monoclinic HfO2 in P21/c, Sn on Hf's site next to W on Hf's site, charge -1, spin 1/2, about C1 symmetry, nucleus: O with 3 Hf at 2.09 to 2.20 Å and 1 Sn at 2.39 Å, 4.11 Å from the atom with the most spin; r2SCAN on HSE06 geometries (remark: this charge is never the stable one; may be spin-contaminated); quadrupole coupling eQVzz/h of ¹⁷O: -1.21 MHz; net spin on the atom (in its Voronoi cell): -0.045 electrons